Calculated properties

O-vacancy defect near the interface of an amorphous HfO2 film on amorphous In3GaZn2O8, 0.0 Å into the amorphous HfO2 from interface 2, total charge +2, reaction: H in the O vacancy + H on a nearby anion → the vacancy + H2 by r2SCAN (remark: one path at one site in one model; not checked against measurements) -> backward barrier 0.16 eV
hydrogen-passivated (2×1) reconstruction of the silicon (001) surface, outside the reaction site, reaction AsH2* + H* → AsH* + H2(g) (elimination from an adsorbed fragment; the group's H leaves with the other site's H) at the two atoms of one dimer (Ge-AsH2 and Ge-H), in-plane supercell area 2.36 nm² by r2SCAN+rVV10 (remark: not checked against measurements; a spin crossing wasn't calculated; the path's product lies well above the lowest) -> reverse barrier from the adsorbed products 0.06 eV
a Si dangling bond (backed by three N) near the interface of SiO2 on Si3N4, 2.0 Å into the amorphous Si3N4 from interface 1, total charge 0, reaction: Si-H → bare Si + H on a nearby anion by HSE06 (remark: one path at one site in one model; the products have a lower arrangement; not checked against measurements) -> backward barrier 1.48 eV, E_FS − E_IS 1.88 eV
α-cristobalite SiO2(101) slab terminated by 4.9 single Si–OH groups per nm² of surface, etch step (*O)SiF3 + HBr(g) → *OH + SiBrF3(g) (HBr breaking the last Si-O back bond; once the site has reacted with 2 HF), A_cell = 1.63 nm² by r2SCAN+rVV10 (remark: this method missed its lab check on barriers; a higher saddle may lie on the way; the saddle covers only a later part of the step; the saddle covers only part of the step) -> reverse barrier from the adsorbed products 0.87 eV
regular network Si-O bond near the interface of a-InGaZnO4 with an a-SiO2 overlayer, 0.1 Å into the amorphous InGaZnO4 from interface 2, total charge 0, reaction: Si-O + H2O → Si-OH + H-O by RPBE (remark: one path at one site in one model; the products have a lower arrangement; not checked against measurements) -> backward barrier 0.75 eV, E_FS − E_IS 0.55 eV
near-interface Si dangling bond (back bonds: 2 Si, 1 O) in a HfO2/SiO2/Si(001) stack, 0.6 Å into the Si from interface 1, the upper (001) face of Si against SiO2, total charge 0, reaction: Si• + H2O → Si-OH + H by HISS (remark: one path at one site in one model; the released atom ends up bonded, not free; an end point may not be fully relaxed; the path dips below its end; not checked against measurements) -> backward barrier 0.77 eV
Si(100)-(2×1) passivated with one H per dimer atom (two per dimer), etch step F2(g) → 2 F (together on a further Si), with the surface's Si-Si and Si-H parted (the first reaction of F2 near the Si-Si dimer bond of (*Si)2(*SiH)SiF), 1.18 nm² slab cell by HSE06-D3(BJ)//r2SCAN+rVV10 (remark: r2SCAN+rVV10 missed its lab check on barriers; another bond may react more easily; other bonds change too; the saddle may be that of another motion) -> barrier height for the reverse reaction 7.29 eV
O-vacancy defect near the interface of an amorphous HfO2 film on amorphous InGa3Zn2O8, 0.2 Å into the amorphous HfO2 from interface 1, total charge +2, reaction: H in the O vacancy + H on a nearby anion → the vacancy + H2 by HSE06 (remark: one path at one site in one model; an end point may not be fully relaxed; the products have a lower arrangement; not checked against measurements) -> backward barrier 0.40 eV
α-Al2O3(0001), hydroxylated, 15.3 bridging OH groups/nm², reaction O-H* + O-SiH2(NHtBu)* → (O)2SiH2* + tBuNH2 (later ligand exchange; following O-H* + SiH2(NHtBu)2 → O-SiH2(NHtBu)* + tBuNH2; the grafted Si is bonded to one O of the surface), in-plane supercell area 1.37 nm² by ωB97M-V//r2SCAN+rVV10 (remark: r2SCAN+rVV10 missed its lab check on barriers; a higher saddle may lie on the way; the by-product is still bonded) -> reverse barrier from the adsorbed products 0.37 eV
beta-Si3N4 (0001) surface, 6.0 NH2/nm² + 6.0 NH/nm², reaction N-H* + Si2Cl6 → N-Si(SiCl3)Cl2* + HCl (first ligand exchange; SiCl3 = trichlorosilyl), in-plane supercell area 1.50 nm² by rev-vdW-DF2//r2SCAN+rVV10 (remark: r2SCAN+rVV10 missed its lab check on barriers; other bonds change too) -> reverse barrier from the adsorbed products 1.09 eV, overall energy barrier including desorption (largest rise from any state to a later one) 0.85 eV
a Ge dangling bond (backed by three O) near the interface of GeO2 on Ge(001), 3.7 Å into the amorphous GeO2 from interface 2, total charge 0, reaction: Ge-H + H2O → Ge-OH + H2 by HISS (remark: one path at one site in one model; the products have a lower arrangement; not checked against measurements) -> backward barrier 1.80 eV, E_FS − E_IS 0.66 eV
Si(001)/Si4O5N2 system, Si dangling bond (backed by three Si, a model of the Pb1 centre) near the interface, 1.0 Å into the Si from interface 2, total charge +1, reaction: Si-H → bare Si + H in a nearby bond by HSE06 (remark: one path at one site in one model; the products have a lower arrangement; this method missed its lab check) -> backward barrier 0.23 eV